Crystal & Space group & Case & Functional & Remark & Stable dopant charge state q (the only one) [e] \\
\hline
zincblende AlAs & - & substitutional B impurity at the Al site & HSE06 & - & 0.00 \\
alpha-GeTe & R3m & Mg on Ge's site & HSE06 & this method missed its lab check & 0.00 \\
ordered Ge0.25Si0.75 & #115 & substitutional Mo impurity at the Ge site, an ordered alloy & DD-RSH-CAM & this method missed its lab check & 0.00 \\
CuAu-I Ga0.5Al0.5As & - & substitutional P impurity at the As site, an ordered alloy & DD-RSH-CAM & - & 0.00 \\